With MPB, on r2SCAN with the gap of HSE06, we obtain for PbBi2MgTi2O9 [P3c1] a minimum center-to-center spacing of two waveguides at a wavelength of 450 nm of 514 nm. With MPB, on r2SCAN with the gap of HSE06, we obtain for ZnAlON [Pmc2_1] a minimum center-to-center spacing of two waveguides at a wavelength of 450 nm of 786 nm. Calculations on AlH3 [R-3c] with MPB, on r2SCAN with the gap of HSE06 yield a minimum center-to-center spacing of two waveguides at a wavelength of 450 nm of 778 nm. Calculations on BiCl3 [R-3c] with MPB, on r2SCAN with the gap of HSE06 yield a minimum center-to-center spacing of two waveguides at a wavelength of 450 nm of 568 nm. With MPB, on r2SCAN with the gap of HSE06, we obtain for PbBi4Mg2Ti3O15 [R3c] a minimum center-to-center spacing of two waveguides at a wavelength of 450 nm of 515 nm. With MPB, on r2SCAN with the gap of HSE06, we obtain for cubic spinel ZnAl2S4 a minimum center-to-center spacing of two waveguides at a wavelength of 450 nm of 523 nm. Calculations on BiNbO4 [P2/c] with MPB, on r2SCAN with the gap of HSE06 yield a minimum center-to-center spacing of two waveguides at a wavelength of 450 nm of 458 nm. With MPB, on r2SCAN with the gap of HSE06, we obtain for Ba4Pb4Ti3Nb4O24 [Cm] a minimum center-to-center spacing of two waveguides at a wavelength of 450 nm of 566 nm. With MPB, on r2SCAN with the gap of HSE06, we obtain for YI3 [R-3c] a minimum center-to-center spacing of two waveguides at a wavelength of 450 nm of 605 nm.